Calculated properties

With HSE, we obtain for a Cr-on-Ti substitution in anatase titanium dioxide (charge +1, spin 1/2, about Cs symmetry, nucleus: O with 1 Cr at 1.63 Å and 2 Ti at 2.24 to 2.35 Å, 1.63 Å from the atom with the most spin) an isotropic ¹⁷O HFCC of 14.8 MHz, an anisotropic ¹⁷O hyperfine coupling constant b (A∥ = a + 2b) of 13.6 MHz, a ¹⁷O quadrupole coupling constant of 2.34 MHz, an EFG asymmetry parameter η of 0.23, a site spin magnetisation (Voronoi-cell integration) of -0.185 electrons and a spin-up minus spin-down s occupation in the atom's PAW sphere of -0.003 electrons.